{"formula": "InGaZnO4 in the amorphous state", "case": "O atom (neighbours Ga at 1.81 Å (which has 4 O), In at 2.12 Å (6 O), In at 2.32 Å (6 O)), quenched structure 5, no defects, broadening of 1 eV, energy axis shifted so the ZnO peak matches experiment", "xc": "LAK with a full core hole on r2SCAN geometries", "remark": "not checked against measurements; a learned potential made the glass", "oxygen K-edge photoabsorption cross section at peak 1 of 4 [Mb]": 0.90, "σ_abs at O K-edge peak 2 of 4 [Mb]": 0.84, "O K-edge XAS peak height (absolute cross section, 3rd of 4 peaks) [Mb]": 0.43, "O K-edge NEXAFS peak height (absolute cross section, 4th of 4 peaks) [Mb]": 0.44}
{"formula": "a-In–Ga–Zn–O with cation ratio In:Ga:Zn = 1:1:2", "case": "O atom (neighbours Ga at 1.82 Å (which has 4 O), Zn at 1.89 Å (3 O), In at 2.11 Å (6 O)), quenched structure 4, no defects, broadening of 1 eV, energy axis shifted so the ZnO peak matches experiment", "xc": "LAK with a full core hole on r2SCAN geometries", "remark": "not checked against measurements; a learned potential made the glass", "oxygen K-edge photoabsorption cross section at peak 1 of 3 [Mb]": 0.85, "σ_abs at O K-edge peak 2 of 3 [Mb]": 0.68, "O K-edge XAS peak height (absolute cross section, 3rd of 3 peaks) [Mb]": 0.77}